We ran MGGAC on tungsten incorporated on the vanadium sublattice in VTiZr₂C₄ (space group R3m, no. 160) (1 out of 4) and found that its mean density of states in a window of roughly ±0.4 eV centred on EF is 0.250 states/eV per atom.
When neutral nitrogen at an interstitial site in Sn₁₂ScLa₃ (space group P4/mmm, no. 123) (vs. pure elements, 32 atoms/cell) is calculated with r2SCAN+SOC (remark: doubtful: it includes the strain energy of another functional's geometry), the E_f is 0.22 eV.
As measured, bulk TiNi (martensite, P21/m) has a band gap of 0 eV (metallic, no gap). We ran HSE06 hybrid DFT on the B19′ TiNi(100) surface (slab thickness = 8.4 Å) and found that its calculated band gap is 0.00 eV.
When a (010)-oriented film of Ni₅Si (~11 Å thick, outermost Ni replaced by Pt) is calculated with HSE06 hybrid DFT, the magnetic moment per atom is 0.42 μB/atom.
We ran vdW-DF3-opt1 on the (101) surface of InBi (space group P4/nmm) (10.4 Å film) and found that its work function φ is 4.14 eV.
We ran optPBE-vdW on a neutral Mo vacancy (site 1 of 3) in Mo4NiCuAl10 (space group Pmmm) (32-atom cell) and found that its mean density of states in a window of roughly ±0.4 eV centred on EF is 0.404 states/eV per atom.
We ran DFT-LDA on CuMgP (space group P4/nmm, no. 129) (remark: doubtful: it includes the strain energy of another functional's geometry) and found that its formation energy is -0.44 eV per atom.
When the In₈Ag₃Au(111) surface (space group Pm3̄m, no. 221) (slab thickness = 3.8 Å) is calculated with HSE06 hybrid DFT, the work function φ is 4.16 eV.
We ran DFT (PBEsol) on AcLaBa₂O₄I₂ (space group Amm2, no. 38) and found that its formation energy is -2.93 eV per atom.
We ran PET-OMAD-S (machine-learned potential) on neutral lithium at an interstitial site in SnGe₁₅ (space group Cm, no. 8) (supercell of 48 atoms, under tin-rich conditions) and found that its E_f is -0.21 eV.
When tantalum incorporated on the hafnium sublattice (site 1 of 2) in InHf₂Te₄ (space group P2/m, no. 10) (1 out of 8) is calculated with HSE06 hybrid DFT (remark: doubtful: it includes the strain energy of another functional's geometry), the substitution energy E_sub is 1.88 eV.
We ran HSE06 hybrid DFT on lutetium incorporated on the silver sublattice in alpha′-InAg₃ (space group Pm3̄m, no. 221) (1 out of 24) (remark: doubtful) and found that its substitution energy E_sub is -0.65 eV.
When the Sc₄Y₅Mg(110) surface (space group P4/mmm, no. 123) (slab thickness = 4.9 Å) is calculated with WC (remark: doubtful: it includes the strain energy of another functional's geometry), the specific surface energy is 1.16 J m-2.
We ran r2SCAN+SOC on the (101) surface of rutile WO2 (space group P42/mnm) (4.7 Å film) and found that its calculated band gap is 0.00 eV.
When the BiSnAuNi(112̄0) surface (space group P3m1, no. 156) (slab thickness = 4.2 Å) is calculated with HSE06 hybrid DFT (remark: doubtful), the work function φ is 4.20 eV.
When the In₆N₃PAs₂(101̄0) surface (space group P31m, no. 157) (slab thickness = 11.5 Å) is calculated with N12 (remark: doubtful: it includes the strain energy of another functional's geometry), the specific surface energy is 0.08 J m-2.